Calculated properties

Q: What does r2SCAN+rVV10 give for a free-standing (110) film of 7 cation layers cut from tetragonal (P42/nmc) ZrO2 (indexed on a 3.6 × 3.6 × 5.2 Å cell, bare) (remark: this method missed its lab check; it may have no barrier to the lower form; only metastable)?
A: The (d_1,2 − d$_{bulk}$)/d$_{bulk}$ for cation planes numbered from the surface (mean over both sides of the slab) is 2.7 %, the (d_2,3 − d$_{bulk}$)/d$_{bulk}$ for cation planes numbered from the surface (mean over both sides of the slab) is 1.2 % and the (d_3,4 − d$_{bulk}$)/d$_{bulk}$ for cation planes numbered from the surface (mean over both sides of the slab) is 0.6 %.

Q: What does r2SCAN+rVV10 give for a free-standing (011) slab of polar orthorhombic (Pca21) HfO$_{2}$ with 8 cation layers (polar axis along c, 2 O per surface replaced by 2 F each, per 37 Å² cell) (remark: not checked against measurements)?
A: The percentage change from bulk in the separation of cation layers 1 and 2 (labelled from the positively polarised face) is -6.2 %, the percentage change from bulk in the separation of cation layers 2 and 3 (labelled from the positively polarised face) is 2.7 %, the percentage change from bulk in the separation of cation layers 3 and 4 (labelled from the positively polarised face) is 0.6 %, the percentage change from bulk in the separation of cation layers 4 and 5 (labelled from the positively polarised face) is 0.9 %, the percentage change from bulk in the separation of cation layers 5 and 6 (labelled from the positively polarised face) is 0.7 % and the percentage change from bulk in the separation of cation layers 6 and 7 (labelled from the positively polarised face) is 0.0 %.

Q: What does r2SCAN+rVV10 give for a substrate-free Hf$_{0.5}$Zr$_{0.5}$O$_{2}$ film 3 cation layers thick, cut parallel to the (100) plane of the tetragonal P42/nmc crystal (indices based on a 3.6 × 3.6 × 5.2 Å unit cell, layered Hf/Zr ordering, bare surfaces) (remark: this method missed its lab check; the film left that phase as it relaxed, and what it became depends on the search)?
A: The deviation of the cation interplanar spacing d_1,2 from its bulk value (planes indexed from the higher-vacuum-level surface) is -8.0 % and the deviation of the cation interplanar spacing d_2,3 from its bulk value (planes indexed from the higher-vacuum-level surface) is -7.1 %.